Simulation summary

crystal; space group; system; functional; remark; result; expt.
orthorhombic Pca2_1 Hf0.5Zr0.5O2 with Y and Ce on 6.25% and 3.12% of the cation sites and compensating V_O on 1.56% of the O sites; -; stress-free, one quasi-random Zr15Hf14Y2CeO63 cell; HSE06 on r²SCAN+rVV10 geometries; not checked against measurements; computed band gap (counting any defect levels) 3.56 eV; -
ZrO2:(Gd,F) in the polar Pca2₁ phase, 6.25% cation-site Gd and 3.12% anion-site F; -; stress-free, one quasi-random Zr30Gd2O62F2 cell; r²SCAN+rVV10; "not checked against measurements; 4f levels left out"; computed band gap (counting any defect levels) 4.42 eV; -
antipolar Pbca phase of Hf0.5Zr0.5O2 with Nd substituted on 12.5% of the cation sites and 3.12% of the O sites vacant for charge compensation; -; stress-free, one quasi-random Hf14Zr14Nd4O62 cell; GGA-PBEsol; "not checked against measurements; 4f levels left out"; computed band gap (counting any defect levels) 3.69 eV; -
tetragonal (P42/nmc) ZrO2 with Ca on 3.12% of the cation sites and compensating vacancies on 1.56% of the O sites; -; clamped to the polar phase's (111) plane at -2% biaxial strain, in its own lowest orientation, one quasi-random Zr31CaO63 cell; HSE06 on r²SCAN+rVV10 geometries; not checked against measurements; computed band gap (counting any defect levels) 5.62 eV; -
polar orthorhombic (Pca21) ZrO2 with Y on 6.25% of the cation sites, Sc on 6.25% of the cation sites and compensating vacancies on 3.12% of the O sites; -; stress-free, one quasi-random Zr28Y2Sc2O62 cell; HSE06 on r²SCAN+rVV10 geometries; "not checked against measurements; a more distorted form of the stress-free polar phase is lower"; computed band gap (counting any defect levels) 5.10 eV; -
polar o-ZrO2 with 3.12% of the cations replaced by Sr and 1.56% of the O sites left vacant as compensation; -; (001) film at +1% biaxial strain, one quasi-random Zr31SrO63 cell, lowest unconstrained path found for polarization reversal in 32 formula units; HSE06 on r²SCAN+rVV10 geometries; -; computed band gap (at the transition state) 5.10 eV; -
polar orthorhombic (Pca21) Hf0.5Zr0.5O2 with Ge on 6.25% of the cation sites and uncompensated vacancies on 3.12% of the O sites; -; stress-free, one quasi-random Hf15Zr15Ge2O62 cell; HSE06 hybrid DFT; not checked against measurements; computed band gap (counting any defect levels) 3.82 eV; -
lanthanum-doped wurtzite AlN (8.33% of cation sites) with dopants filling consecutive basal planes in turn; -; stress-free, Al44La4N48 cell; GGA-PBEsol; the same calculation in HSE06 missed its lab check; computed band gap (counting any defect levels) 2.23 eV; -
antipolar orthorhombic (Pbca) ZrO2 with Ge on 12.5% of the cation sites, with the dopants filling adjacent cation planes in turn, normal to the polar phase's a axis; -; stress-free, Zr28Ge4O64 cell; DFT-LDA; not checked against measurements; computed band gap (counting any defect levels) 2.96 eV; -
calcium- and tin-codoped wurtzite AlN, with 8.33% and 8.33% of cation sites occupied, respectively; -; stress-free, one quasi-random Al40Ca4Sn4N48 cell; HSE06 hybrid DFT; this method missed its lab check; computed band gap (counting any defect levels) 3.36 eV; -
antipolar orthorhombic (Pbca) Hf0.5Zr0.5O2 with La on 6.25% of the cation sites and compensating vacancies on 1.56% of the O sites; -; clamped to the polar phase's (001) plane at 0% biaxial strain, in its own lowest orientation, one quasi-random Hf15Zr15La2O63 cell; GGA-PBEsol; not checked against measurements; computed band gap (counting any defect levels) 3.60 eV; -
polar o-Hf0.5Zr0.5O2 with 6.25% of the cations replaced by Al and 1.56% of the O sites left vacant as compensation; -; clamped to the polar phase's (111) plane at -1% biaxial strain, in its own lowest orientation, one quasi-random Hf15Zr15Al2O63 cell; GGA-PBEsol; not checked against measurements; computed band gap (counting any defect levels) 3.66 eV; -
layered hexagonal (held flat) Al0.75Sc0.25N with O on 12.5% of the anion sites and compensating vacancies on 4.17% of the cation sites; -; stress-free, one quasi-random Al34Sc12N42O6 cell; r²SCAN+rVV10; the same calculation in HSE06 missed its lab check; computed band gap (counting any defect levels) 2.51 eV; -
rutile TiO2–SiO2 with (100) superlattice ordering; -; 2 and 2 cation planes in turn, stress-free, space group Pmn21; DD-PBE0 on r²SCAN+rVV10 geometries; not checked against measurements; computed band gap 3.34 eV; -
wurtzite GaN with Sc on 16.7% of the cation sites, with the dopants confined to every second basal plane; -; stress-free, Ga40Sc8N48 cell; HSE06 hybrid DFT; this method missed its lab check; computed band gap (counting any defect levels) 3.47 eV; -
P42/nmc tetragonal ZrO2 containing 6.25% titanium on the metal sites; -; clamped to the polar phase's (001) plane at -1% biaxial strain, in its own lowest orientation, one quasi-random Zr30Ti2O64 cell; HSE06 on r²SCAN+rVV10 geometries; not checked against measurements; computed band gap (counting any defect levels) 5.14 eV; -
orthorhombic Pca2_1 HfO2 with Y and Si on 12.5% and 6.25% of the cation sites and compensating V_O on 3.12% of the O sites; -; stress-free, one quasi-random Hf26Y4Si2O62 cell; HSE06 hybrid DFT; "not checked against measurements; the polar phase is strongly distorted"; computed band gap (counting any defect levels) 5.76 eV; -
wurtzite-type Al0.75Sc0.25N with lanthanum substituted on 2.08% of the cation sites; -; stress-free, one quasi-random Al35Sc12LaN48 cell; HSE06 on r²SCAN+rVV10 geometries; this method missed its lab check; computed band gap (counting any defect levels) 4.51 eV; -
Pca2₁ HfO2; -; (111) film at -1% biaxial strain; HSE06 on r²SCAN+rVV10 geometries; not checked against measurements; computed band gap 6.16 eV; -
antipolar o-ZrO2 (Pbca) with Si substituted at 6.25% of the cation sites; -; clamped to the polar phase's (001) plane at -1% biaxial strain, in its own lowest orientation, one quasi-random Zr30Si2O64 cell; DFT-LDA; not checked against measurements; computed band gap (counting any defect levels) 3.46 eV; -
wurtzite-type Ga0.75Sc0.25N with gadolinium substituted on 8.33% of the cation sites; -; stress-free, one quasi-random Ga32Sc12Gd4N48 cell; HSE06 on r²SCAN+rVV10 geometries; "this method missed its lab check; 4f levels left out"; computed band gap (counting any defect levels) 3.47 eV; -
antipolar Pbca phase of ZrO2 with Y substituted on 6.25% of the cation sites and 1.56% of the O sites vacant for charge compensation; -; clamped to the polar phase's (001) plane at +2% biaxial strain, in its own lowest orientation, one quasi-random Zr30Y2O63 cell; HSE06 on r²SCAN+rVV10 geometries; not checked against measurements; computed band gap (counting any defect levels) 4.98 eV; -
parallel-stacked bilayer H-MoTe2 (AbA BcB); -; under a vertical pressure of 8 GPa, sites lettered from the bottom, anions in capitals; rev-vdW-DF2; not checked against measurements; computed band gap 0.23 eV; -
the 180° domain wall on (11-20) in wurtzite SiC; -; the armchair inversion boundary; HSE06 on r²SCAN+rVV10 geometries; "not checked against measurements; small changes of the gap are unreliable"; "computed band gap (of a single domain, on the supercell's k-mesh) 3.15 eV; computed band gap (with the walls, on the supercell's k-mesh) 3.25 eV; valence band edge relative to a single domain's 0.02 eV; conduction band edge relative to a single domain's 0.11 eV"; -
anatase-type TiO2 with Ti-site co-doping by 2 Sc and 1 Mo per 8 formula units; -; lowest arrangement found, stress-free, space group Cm; DD-PBE0 on r²SCAN+rVV10 geometries; not checked against measurements; computed band gap 3.32 eV; -
perovskite polymorph of LaScO3; -; (001) film at +3% biaxial strain, space group P21/m; HSE06 on r²SCAN+rVV10 geometries; not checked against measurements; computed band gap 5.77 eV; -
CaSnO3; Pnma; -; DD-PBE0 on r²SCAN+rVV10 geometries; -; computed band gap 4.84 eV; optical gap 4.44 eV (perovskite)
α-PbO2-type TiO2 with 2 Bi for Ti and 1 O vacancy in 12 formula units; -; lowest arrangement found, stress-free, space group P-1; HSE06 on r²SCAN+rVV10 geometries; "not checked against measurements; the α-PbO2-type cell is partly reconstructed; the α-PbO2-type cell's phonons weren't tested"; computed band gap 3.64 eV; -
anatase TiO2 co-doped with 2 Al substituting for Ti and 2 interstitial H per 8 formula units; -; lowest arrangement found, stress-free, space group P21; DFT-LDA; not checked against measurements; computed band gap 2.21 eV; -
antipolar orthorhombic Hf0.5Zr0.5O2 (Pbca) with 6.25% of the cations replaced by Y and 3.12% of the anions by F; -; stress-free, one quasi-random Hf15Zr15Y2O62F2 cell; HSE06 on r²SCAN+rVV10 geometries; not checked against measurements; computed band gap (counting any defect levels) 5.66 eV; -
O-deficient orthorhombic Pca2_1 ZrO2 with uncompensated vacancies on 4.69% of the O sites; -; stress-free, Zr32O61 cell; r2SCAN meta-GGA; not checked against measurements; computed band gap (counting any defect levels) 1.54 eV; -
cobalt-doped tetragonal HfO2 (space group P42/nmc) with Co on 9.38% of its cation sites and compensating vacancies on 4.69% of its O sites; -; stress-free, one quasi-random Hf29Co3O61 cell; HSE06 on r²SCAN+rVV10 geometries; "not checked against measurements; the tetragonal cell is distorted, and is tetragonal only on average"; computed band gap (counting any defect levels) 4.30 eV; -